Experimentally, NiSi (Pnma) has a work function of 4.7 eV.
Task: estimate the RPBE result for the (0 0 1) MnP-type NiSi surface [No. 62] (8.3 Å slab).
Answer: E_vac − EF 4.2 eV

Task: estimate the WC result for the (1 0 0) CoFeB2 surface [No. 31] (6.0 Å slab).
Answer: E_vac − EF 4.9 eV

Task: estimate the DFT-r2SCAN result for a film with its surfaces parallel to the (110) planes of ordered Ga0.5Al0.5N (approximately 8 Å thick, {100} in cubic notation, with boron replacing the outermost aluminum).
Answer: E_vac − EF 5.1 eV

Q: What does DFT-r2SCAN give for the (1 0 0) NiAgSrAs2 surface [No. 119] (6.4 Å slab)?
A: The E_vac − EF is 3.8 eV.